First-principles data

## (10-13)-oriented CdI surface (P-3m1, #164)
r2SCAN+rVV10 results
remark: perhaps lowered by a distortion
surface energy γ: 0.2 J/m²

## Sr2GaGeO6 (Fm-3m), (110) surface
r2SCAN+rVV10 results
surface energy γ: 1.3 J/m²

## (100)-oriented Pd6TeO8 surface (Fm-3m, #225)
r2SCAN+rVV10 results
surface energy γ: 1.1 J/m²

## (30-1)-oriented Zn2Sn2AsP3 surface (C2, #5)
r2SCAN results
surface energy γ: 0.8 J/m²

## (001)-oriented LiBO2 surface (P21, #4)
r2SCAN results
surface energy γ: 0.2 J/m²

## (111)-oriented Ga2Al3O8 surface (C2/m, #12)
r2SCAN results
surface energy γ: 0.8 J/m²

## (310)-oriented CdIr3O8 surface (Cmmm, #65)
r2SCAN results
surface energy γ: 1.2 J/m²

## (021)-oriented Y8Pt8O27 surface (Pmm2, #25)
r2SCAN results
remark: may be polar
surface energy γ: 1.6 J/m²

## (20-23)-oriented ZrNbN2 surface (P63/mmc, #194)
r2SCAN results
surface energy γ: 1.7 J/m²

## (011)-oriented ZnGa4ON4 surface (Imm2, #44)
r2SCAN results
remark: may be polar
surface energy γ: 1.9 J/m²

## Ti3Ru2OsP3 (Cm), (110) surface
r2SCAN+rVV10 results
surface energy γ: 2.4 J/m²

## (105)-oriented Ti5Pt5AlGe2Si2 surface (I-4m2, #119)
r2SCAN results
surface energy γ: 1.8 J/m²